1. the reaction WH2Cp2(g) + 4 CH3CH2OH(g) → W(s) + 4 CH3CHO(g) + 5 C2H4(g): rev-vdW-DF2 (remark: this method missed its lab check, putting depositions too far uphill) electronic reaction energy 3.13 eV, reaction free energy with each gas at 1 bar (200 °C) -0.73 eV, reaction free energy with each gas at 1 bar (300 °C) -1.44 eV, reaction free energy with each gas at 1 bar (400 °C) -2.14 eV